Computed values

At the r2SCAN meta-GGA level, a single Rh impurity in OSG (SiCOH) with a CH3/Si ratio of 1 (charge -1, mean over cells' lowest sites) (remark: the glass is a bond-switching model) shows a net Bader charge of Rh of -0.60 e and a N↑ − N↓ of 0 μ_B.
At the r2SCAN ΔSCF on r2SCAN+rVV10 geometries level, a C atom (in C4H9S; bonded to 2 H and 2 C; one of 2 alike) of reacted BuSH (split into C4H9S (on Ru) and H (on Ru)) on pristine RuAl (110) facet (coverage 1.00 per nm²) (remark: not checked against measurements; other products may be lower) shows a core-level C 1s binding-energy shift (relative to C bonded to 2 H and 2 C in gaseous BuSH, 1.52 and 1.53 Å from its heavy neighbours, after adding the adsorbate-free surface's work function) of -1.20 eV, an initial-state part of the C 1s shift (relative to C bonded to 2 H and 2 C in gaseous BuSH, 1.52 and 1.53 Å from its heavy neighbours, after adding the adsorbate-free surface's work function) of 0.85 eV and a final-state (screening) part of the C 1s shift (relative to C bonded to 2 H and 2 C in gaseous BuSH, 1.52 and 1.53 Å from its heavy neighbours, after adding the adsorbate-free surface's work function) of -2.05 eV.
According to B2GP-PLYP-D3(BJ)//ωB97X-D3(BJ), gaseous Me2SO (name: dimethyl sulfoxide) has an IP_vert of 9.09 eV and an IE_ad of 8.75 eV.
At the DD-r2SCAN level, Ge on Si's site next to a vacancy of Si in diamond cubic Si (space group Fd-3m) (net spin 0 μB at charge 0 and 1 μB at charge -1, in a metastable form at charge -1) (remark: the spin is unsure; a lower electronic state was found; such values missed their lab check) shows an emission FWHM at 0 K for electron capture in charge state 0 of 0.12 eV and an emission bandwidth at 0 K for hole capture by a center of charge -1 of 0.11 eV.
At the CCSD(T)//ωB97X-D3(BJ) level, the gas-phase dissociative ionization e⁻ + AlH2(NEtMe) → AlH(NEtMe) + H⁺ + 2 e⁻ (remark: not checked against measurements) shows a thermochemical onset at 0 K of 17.27 eV.
At the ωB97M-V with measured sublimation enthalpies level, the reaction 5 Al(C2H5)3(g) + TaI5(g) → Ta(s) + 5 Al(C2H5)2I(g) + 5/2 C2H4(g) + 5/2 C2H6(g) (remark: this method missed its lab check) shows a ΔH_298K for the reaction of -2.89 eV.
At the HSE06 hybrid DFT level, Y incorporated on the Ge sublattice in α-germanium(II) selenide (space group Pnma) (with the pure elements as reservoirs) (remark: a hybrid suits this metal reservoir poorly; not checked against measurements) shows a defect formation energy E^f for a mid-gap Fermi level of -3.68 eV, a lowest-formation-energy charge state at midgap of 1 e and a charge-state +1 formation energy (EF at the VB maximum) of -4.36 eV.
According to optB88-vdW//rev-vdW-DF2, the reaction AlH(CH3)2Cl* + Ti(CH3)Cl2* → Al(CH3)2Cl* + TiH(CH3)Cl2* on Al-terminated γ-TiAl(110) (remark: this method puts whole depositions too far uphill; a bond is so stretched that an adsorbate may be little more than its pieces) has a reaction energy at infinite separation of the adsorbed species of -0.54 eV.